When cubic BaTiO₃ (Imma input cell, applied pressure 4 GPa) is calculated with PBEsol+U (remark: doubtful: it includes the strain energy of another functional's geometry), the enthalpy with the Pm3̄m phase taken as zero is -0.16 meV/atom.

We ran WC on SrSnO₃ in Imma (under 2.5 GPa) (remark: doubtful: it includes the strain energy of another functional's geometry) and found that its enthalpy with the Pm3̄m phase taken as zero is -54.16 meV/atom.